First-principles data

PET-OMat-S (machine-learned potential) run on ordered Sc0.5In0.25Al0.25N (space group No. 166), +2% uniaxial strain along [0001] finished: energy relative to the unstrained structure = 5.198 meV/atom, axial stress under uniaxial loading (tensile positive) = 7.425 GPa
GGA-PBE run on ZrCuSi2 (space group No. 129) finished: average DOS within approximately ±0.2 eV of the Fermi level = 0.412 states/eV per atom